InAlAs2 (space group P1), Ti substituting for In (site 2 of 3), 1 in 6 by DFT (r2SCAN) -> lattice parameter a 4.127 Å, b lattice parameter 6.799 Å, average distance from the dopant site to its 4 nearest neighbors 2.509 Å, ΔV/V (per-atom volumes) -0.900 %
monoclinic HfMoS4Se4W2 (space group No. 6) by optB86b-vdW (remark: doubtful: it includes the strain energy of another functional's geometry) -> mixing enthalpy with respect to Pm WMoS2Se2 and Pm WHfS2Se2 -2.440 meV/atom